[PBEsol ΔSCF on r2SCAN+rVV10 geometries] p(2×1)-O/W(110) (0.5 ML, threefold hollow), surface W atom (bonded to 2 O and 10 W, and to N of the adsorbate; 1.1 Å below the adsorbate-free surface's top heavy atom) beside the adsorbed product of the step NH3 → NH2* + H* (NH3 dissociates at a bond to H), adsorbate coverage of 0.88 per nm² (remark: its lab check passed, but had no case like this; the product may have lower forms): W 4f7/2 core-level binding energy relative to EF (calibrated against one experimental peak) = 31.80 eV, XPS chemical shift of W 4f7/2 from the substrate component = 0.41 eV